{"formula": "a-In-Zn-O (cation ratio In:Zn = 5:1)", "case": "In atom (bonded to 5 O; 3.75 Å from the defect) at an O vacancy (charge 0; the missing O was bonded to 2 In and 1 Zn; nearest metals Zn at 1.7 Å, In at 2.1 Å, In at 2.5 Å, Zn at 2.7 Å and In at 3.0 Å)", "xc": "LAK on r2SCAN geometries", "remark": "such values missed their lab check, which had only other elements; a learned potential made the glass; it may ionize in a larger cell", "C_Q(¹¹⁵In) [MHz]": 229}